* (010)-oriented K1 Na1 O2 Tl2 surface (Cm), 5.3-Å-thick slab: SOGGA electron affinity (EA) 2.40 eV
* (110)-oriented Hf2 Mo1 Pd1 surface (P4/mmm), 9.3-Å-thick slab: PET-OMat-S (machine-learned potential) surface energy per unit area 1.87 J m⁻²
* Ir2RhAl3 (P4/mmm), neutral Rh vacancy, 24-atom cell: vdW-DF density of states within about 0.4 eV of the Fermi energy 0.253 states/eV per atom
* Co4 Pt2 Ta1 Ti1 (Pmm2), Pt_Ta^{0} center, 32 atoms/cell: r²SCAN (remark: doubtful) average outward relaxation of the first-neighbor shell around the defect 0.013 Å, maximum change in position of a host atom 0.052 Å
* CaGeO3 (R-3), neutral Ca vacancy, 40-atom cell, from the pure elements: HSE06 (remark: doubtful: it includes the strain energy of another functional's geometry) formation enthalpy 9.70 eV
* (100)-oriented Ge1 O4 Ti1 surface (I-4m2), 7.4-Å-thick slab: rigid-ion Morse (force field) surface energy per unit area 1.68 J m⁻²
* Al3 Cu1 Ga4 La2 (C222), Ni_Al center (5-fold site), 1 of 9 replaced: HSE06 energy of substitution -0.93 eV
* Br1 Cs1 F2 (P6_3/mmc): HSE06 calculated E_gap 4.91 eV
* S6 Sn1 Ti1 Zr1 (P3m1), H_i^{0} center, vs. pure elements, 36 atoms/cell: HSE06+D3(BJ) (remark: doubtful: it includes the strain energy of another functional's geometry) formation enthalpy 1.74 eV
* Ir1 Mg2 Si2 (P4/mbm): MACE-MPA-0 (machine-learned potential) atomic volume 16.1 Å3/atom
* VFe2Ga (Fm-3m), Ge substituting for Ga, 1 in 8: PBEsol calculated electronic gap between occupied and empty levels 0.000 eV
* (10-10)-oriented Al3 Ge2 Mn1 Y3 surface (P-62m), 17.9-Å-thick slab: HSE06 (remark: not the ground state) density of states within about 0.2 eV of the Fermi energy 0.378 states/eV per atom, spin polarization ratio near the Fermi energy -5.60 %, largest local spin magnetic moment μ_spin 3.749 μB